Simulation summary

With GGA-PBE, we obtain for neutral hydrogen at an interstitial site in Au2Cu in P-3m1 (periodic cell with 27 atoms) a largest displacement magnitude among host-lattice atoms of 0.097 Å.

With GGA-PBE, we obtain for the (11-20) surface plane of hexagonal nickel monoantimonide (d_slab = 5.9 Å) a near-Fermi-level density of states (DOS, window half-width ≈ 0.4 eV) of 0.737 states/eV per atom.

With PBE+D3(BJ), we obtain for ordered In0.25Ga0.75Se in P21/m (remark: without LO-TO splitting) a highest-frequency Γ mode without LO–TO splitting of 290 cm⁻¹.

With r2SCAN+D3(BJ), we obtain for Bi substituting for Sn in ZrSnSe4 in P-3m1 (1 in 4) an energy of substitution of 1.07 eV.

Calculations on a two-dimensional crystal of ZrTiN2I2 in Pmm2 (number of layers: 2) with DFT-LDA (remark: doubtful) yield an EA of 5.31 eV.

With GGA-PBEsol, we obtain for the (100) surface of InAlP2 in P-4m2 (6.0 Å film) an ionisation energy of 5.34 eV.

With GGA-PBEsol, we obtain for the (110) surface plane of TaRuNiAl in P4mm (d_slab = 4.2 Å) a near-Fermi-level density of states (DOS, window half-width ≈ 0.2 eV) of 0.727 states/eV per atom.

Calculations on Hf2ZrAl in Pmm2 with PW91 yield a near-Fermi-level density of states (DOS, window half-width ≈ 0.4 eV) of 0.941 states/eV per atom.

With GGA-PBEsol, we obtain for In2AlPSb2 in Cm a Voigt–Reuss–Hill shear modulus of 27.17 GPa, an aggregate Young's modulus Y (VRH) of 69.88 GPa, a VRH Poisson's ratio of 0.286, a Vickers hardness (empirical model) of 4.102 GPa and a speed of sound (longitudinal, polycrystalline) of 4.241 km s⁻¹.

Calculations on ZnInGaTe4 in I-4 with rSCAN yield a reciprocal of the direction-averaged inverse hole effective mass of 0.242 m_e and an energy relative to the composition-weighted average of ZnIn2Te4 and ZnGa2Te4 in their I-4 forms of 3.540 meV atom⁻¹.

As measured, bulk GeO2 (hexagonal, quartz type, P3121) has a band gap of 6.6 eV. With PBE+rVV10L, we obtain for the (0001) surface of alpha-quartz GeO2 in P3221 (19.0 Å film) a calculated minimum vertical band gap of 3.516 eV.

Calculations on the (001) surface plane of AgAsO2 in C2 (d_slab = 6.3 Å) with r²SCAN yield an EA of 2.64 eV.